Simulation summary

At the Boltzmann equation in r2SCAN, with Ra's mass set to 137.3 level, RaCa2O3 (No. 164) (temperature: 300, mass of: Ra, mass: 137.3) shows a share of κ_lat due to interband phonon tunnelling at 300 K (r2SCAN, Boltzmann equation, mass substitution on one element) of 10.26 %, a Γ_4ph/Γ_total of heat-carrying phonons at 300 K (r2SCAN, BTE, mass of one element changed) of 10.9 %, a phonon mean free path at 50% cumulative lattice thermal conductivity at 300 K (BTE, r2SCAN, one element's mass changed) of 7.5 nm, a BTE-calculated LTC along the a axis at 300 K using r2SCAN with one element assigned a different mass of 3.30 W m⁻¹ K⁻¹, a b-axis lattice thermal conductivity at 300 K (BTE, r2SCAN) with the atomic mass of one element changed of 3.30 W m⁻¹ K⁻¹ and a c-axis lattice thermal conductivity at 300 K from the Boltzmann transport equation in r2SCAN with the atomic mass of one element altered of 2.63 W m⁻¹ K⁻¹.
According to Boltzmann equation in r2SCAN+rVV10, with S's mass set to 79, CdAlSbS (R3m) (temperature: 300, mass of: S, mass: 79.0) has a share of κ_lat due to interband phonon tunnelling at 300 K (r2SCAN, Boltzmann equation, mass substitution on one element) of 0.62 %, a Γ_4ph/Γ_total of heat-carrying phonons at 300 K (r2SCAN, BTE, mass of one element changed) of 16.6 %, a phonon mean free path at 50% cumulative lattice thermal conductivity at 300 K (BTE, r2SCAN, one element's mass changed) of 64.5 nm, a BTE-calculated LTC along the a axis at 300 K using r2SCAN with one element assigned a different mass of 8.21 W m⁻¹ K⁻¹, a b-axis lattice thermal conductivity at 300 K (BTE, r2SCAN) with the atomic mass of one element changed of 8.21 W m⁻¹ K⁻¹ and a c-axis lattice thermal conductivity at 300 K from the Boltzmann transport equation in r2SCAN with the atomic mass of one element altered of 7.20 W m⁻¹ K⁻¹.